AsP3 [Cm] by r2SCAN+rVV10 => electric field gradient Vzz at As -14.1 ×10²¹ V/m², EFG asymmetry parameter η at the As site 0.21, magnitude of CQ(As) 106 MHz, max. NQR freq. (As) 53.5 MHz
Heusler SnNi2Mg by r²SCAN => imaginary part of the interband dielectric function at 3 eV 11, imaginary part of the interband dielectric function at 5 eV 8.6
orthorhombic BeEu3O5 [Pnma], Mössbauer signal from 151Eu nuclei by r²SCAN => mean IS (vs. EuF3) -3.1 mm/s
InSCl [P21/c] by r2SCAN+rVV10 shifted to the HSE06 gap => principal refractive index at 589 nm (9° from a) 2.18, n(589 nm) nearly ⊥ ab 2.27, refractive index along the b axis at 589 nm 2.30